gaseous Au(CO), name: carbonylgold by ωB97X-D3(BJ) → Au Hirshfeld charge 0.01 e, Hirshfeld charge of the carbonyl ligand -0.01 e, Au Hirshfeld spin population 0.79, Hirshfeld spin population on the carbonyl ligand 0.21
alpha-Al$_{2}$O$_{3}$ (No. 167), hydrogen–hydrogen defect pair ($\mathrm{H_{i}}$–$\mathrm{H_{i}}$), charge 0, atom: O with 4 Al at 1.87 to 2.01 Å, 1.8 Å from the defect by DFT-r2SCAN → net Bader charge on O in the ground state -1.66 e, shift in the QTAIM atomic charge of O from its value in the defect-free crystal 0.01 e
isolated neutral Na–Tl diatomic system, most stable electronic state found within the spin-unrestricted approach by scalar-relativistic r2SCAN → number of excess majority-spin electrons at a distance of 0.25 Å 2, number of excess majority-spin electrons at a distance of 0.3 Å 0.00, number of excess majority-spin electrons at a distance of 0.35 Å 2, number of excess majority-spin electrons at a distance of 0.4 Å 2, number of excess majority-spin electrons at a distance of 0.45 Å 2, number of excess majority-spin electrons at a distance of 0.5 Å 2
surface reaction H$_{2}$(ads) → 2 H(ads) on Si-terminated WSi$_{2}$(112) (tetragonal phase) by rev-vdW-DF2 → stretched H–H distance of the dissociating bond in the transition state 0.95 angstrom, TS imaginary mode frequency with a frozen slab (absolute value) 847 cm^-1, net Bader charge of the adsorbate at the transition state -0.29 e, zero-point energy correction to the forward activation energy -0.01 eV
amorphous HfO2 with 6.7 OH per nm², reaction O-H* + Hf(NMe2)4 → O-Hf(NMe2)3* + HNMe2 (Hf(NMe2)4 = tetrakis(dimethylamido)hafnium) at a full inhibitor layer of 1,2,4-triazole (bound by triazole + OH* → C2H2N3* + H2O; 4.2 per nm²), 1.19 nm² cell by HSE06-D3(BJ)//r2SCAN+rVV10 (remark: not checked against measurements; a surface atom is drawn up, over an unknown barrier; one patch of a glass that a learned potential made) → ΔE$_{rxn}$ (separated reactants → adsorbed products) -0.20 eV, reaction energy to the fully separated products, referenced to the separated reactants -0.11 eV
O dangling bond (backed by one Hf) near the interface of amorphous HfO$_{2}$ on monolayer WS$_{2}$, 1.4 Å into the amorphous HfO2 from interface 1, total charge 0, reaction: O-H + H′2 → O-H′ + HH′ by HSE06+D3(BJ) + transition-state theory with a kT/h prefactor (remark: one path at one site in one model; not checked against measurements) → log10(k$_{f}$/s⁻¹) with zero-point energy correction at 125 °C -8.1, log10(k$_{f}$/s⁻¹) with zero-point energy correction at 400 °C 0.7, zero-point-corrected log10 of the reverse reaction rate in s⁻¹ at 125 °C -7.3, zero-point-corrected log10 of the reverse reaction rate in s⁻¹ at 400 °C 1.2
elementary step CH$_{3}$CH* → CH$_{2}$CH* + H* on the Ni-terminated (100) surface of δ-Ni$_{2}$Si (axes b < a < c) by harmonic transition-state theory on rev-vdW-DF2 (remark: this method missed its lab check on barriers) → log10 of the forward rate constant in s⁻¹ at 200 °C 10.3, log10 of the forward rate constant in s⁻¹ at 300 °C 10.7, log10 of the forward rate constant in s⁻¹ at 400 °C 11.0, log₁₀(k_−1/s⁻¹), reverse step, per site with θ = 1 for each reacting adsorbate, T = 300 °C 9.7
e + SnCl$_{2}$(C$_{2}$H$_{4}$) → C$_{2}$H$_{4}$ + SnCl$_{2}$+ + 2e (dissociative ionization, gas phase) by r2SCAN-D4//ωB97X-D3(BJ) (remark: not checked against measurements) → thermodynamic threshold energy at 0 K 10.18 eV